First-principles data

hybrid DFT (HSE06) predicts that AlGaS<sub>2</sub>Te in Pmm2 (2 + 2 superlattice) has an energy of formation of -0.84 eV/atom.
hybrid DFT (HSE06) gives Mg<sub>3</sub>ZnSe<sub>2</sub>S<sub>2</sub> in Pm (2 + 2 superlattice) a volume of 23.6 Å³/atom.
DFT-LDA gives In<sub>2</sub>Au<sub>4</sub>BiSb in Amm2 (2 + 2 superlattice) a density of states within about 0.4 eV of the Fermi level of 0.387 states/eV per atom.
DFT (PBEsol) predicts that TiNi5 in Cmmm has a volume of 11.0 Å³/atom.